First-principles data

r2SCAN run on hexagonal MgPtAl (space group P-62m, hexagonal) finished: unscreened free-electron (Drude) plasma energy = 5.61 eV, position of the lowest plasmon resonance = 7.44 eV, localised surface plasmon Q factor (−ε1/ε2) for 633 nm light = 0.69, solar absorptance at zero transmittance = 27 %, daylight transmittance of a 10 nm film = 22 %, spectral width of the indefinite-permittivity range = 0.00 eV
r2SCAN run on tetragonal Ca2YZn3 (space group P4/mmm, tetragonal) finished: unscreened free-electron (Drude) plasma energy = 4.84 eV, lowest principal unscreened plasma frequency = 4.29 eV, position of the lowest plasmon resonance = 12.05 eV, localised surface plasmon Q factor (−ε1/ε2) for 633 nm light = 0.24, solar absorptance at zero transmittance = 38 %, daylight transmittance of a 10 nm film = 35 %
r2SCAN run on monoclinic Ag5PSe6 (space group C2/m, monoclinic) finished: unscreened free-electron (Drude) plasma energy = 2.71 eV, lowest principal unscreened plasma frequency = 2.37 eV, position of the lowest plasmon resonance = 16.18 eV, solar absorptance at zero transmittance = 48 %, daylight transmittance of a 10 nm film = 51 %, spectral width of the indefinite-permittivity range = 0.00 eV
r2SCAN run on monoclinic Ca2CuGa3 (space group Cm, monoclinic) finished: unscreened free-electron (Drude) plasma energy = 4.08 eV, lowest principal unscreened plasma frequency = 3.29 eV, position of the lowest plasmon resonance = 12.98 eV, solar absorptance at zero transmittance = 43 %, daylight transmittance of a 10 nm film = 19 %, spectral width of the indefinite-permittivity range = 0.00 eV
r2SCAN run on tetragonal Y2Pt4Al3Sn (space group P-4m2, tetragonal) finished: unscreened free-electron (Drude) plasma energy = 4.00 eV, lowest principal unscreened plasma frequency = 2.13 eV, position of the lowest plasmon resonance = 15.63 eV, localised surface plasmon Q factor (−ε1/ε2) for 633 nm light = 0.43, solar absorptance at zero transmittance = 39 %, daylight transmittance of a 10 nm film = 37 %
r2SCAN run on orthorhombic NbRhGe (space group Pnma, orthorhombic) finished: unscreened free-electron (Drude) plasma energy = 1.63 eV, lowest principal unscreened plasma frequency = 1.45 eV, position of the lowest plasmon resonance = 21.78 eV, solar absorptance at zero transmittance = 42 %, daylight transmittance of a 10 nm film = 18 %, spectral width of the indefinite-permittivity range = 0.00 eV
r2SCAN run on Ba2Pd4BiAs3 (space group P-4m2) finished: unscreened free-electron (Drude) plasma energy = 3.58 eV, lowest principal unscreened plasma frequency = 1.77 eV, position of the lowest plasmon resonance = 12.38 eV, localised surface plasmon Q factor (−ε1/ε2) for 633 nm light = 0.78, solar absorptance at zero transmittance = 43 %, daylight transmittance of a 10 nm film = 58 %
r2SCAN run on tetragonal CrCo5Ga4 (space group P4/mmm, tetragonal) finished: unscreened free-electron (Drude) plasma energy = 3.30 eV, lowest principal unscreened plasma frequency = 2.48 eV, position of the lowest plasmon resonance = 18.04 eV, solar absorptance at zero transmittance = 47 %, daylight transmittance of a 10 nm film = 25 %, spectral width of the indefinite-permittivity range = 0.00 eV
r2SCAN run on monoclinic TiAu4Zn (space group C2/m, monoclinic) finished: unscreened free-electron (Drude) plasma energy = 4.16 eV, lowest principal unscreened plasma frequency = 3.19 eV, position of the lowest plasmon resonance = 10.84 eV, solar absorptance at zero transmittance = 46 %, daylight transmittance of a 10 nm film = 23 %, spectral width of the indefinite-permittivity range = 0.00 eV
r2SCAN run on tetragonal CrNi6In (space group P4/mmm, tetragonal) finished: unscreened free-electron (Drude) plasma energy = 3.23 eV, lowest principal unscreened plasma frequency = 2.81 eV, position of the lowest plasmon resonance = 12.39 eV, localised surface plasmon Q factor (−ε1/ε2) for 633 nm light = 0.53, solar absorptance at zero transmittance = 32 %, daylight transmittance of a 10 nm film = 18 %
r2SCAN run on hexagonal CaCuP (space group P-6m2, hexagonal) finished: unscreened free-electron (Drude) plasma energy = 2.69 eV, lowest principal unscreened plasma frequency = 2.12 eV, position of the lowest plasmon resonance = 0.92 eV, width Δ(ħω) of the transparency band above the plasmon = 0.80 eV, solar absorptance at zero transmittance = 65 %, daylight transmittance of a 10 nm film = 33 %
r2SCAN run on hexagonal CaMgPd (space group P-62m, hexagonal) finished: unscreened free-electron (Drude) plasma energy = 4.36 eV, lowest principal unscreened plasma frequency = 4.17 eV, position of the lowest plasmon resonance = 8.80 eV, localised surface plasmon Q factor (−ε1/ε2) for 633 nm light = 1.6, solar absorptance at zero transmittance = 28 %, daylight transmittance of a 10 nm film = 46 %